Calculated properties

With r2SCAN-D4//PBE0-D3(BJ), we obtain for the gas-phase reaction Sn(OAc)2 → Sn(OAc) + OAc (remark: not checked against measurements) a ΔH_diss(298 K) of the bond of 378.3 kJ mol⁻¹.
Calculations on an O atom (bonded to 1 In, 1 Ga and 1 Zn; to 1 In, 2 Ga and 1 Zn without the defect; 3.52 Å from the defect) at interstitial H (charge -1; as H on metal; nearest metals Ga at 1.7 Å, Zn at 2.0 Å, Zn at 2.4 Å, Zn at 2.8 Å and Zn at 3.2 Å) in amorphous In-Ga-Zn oxide (In:Ga:Zn = 2:1:3) with r2SCAN (remark: not checked against measurements; a learned potential made the glass; usually not the lowest form at this charge; without the cell's charged background, about 0.2 eV higher per unit of positive charge; with the core hole its sign may differ) yield an initial-state oxygen 1s core-electron binding energy minus its mean value in the film without defects of 0.02 eV and an O 1s binding energy shift in the initial-state approximation, relative to the same atom without the defect of -0.26 eV.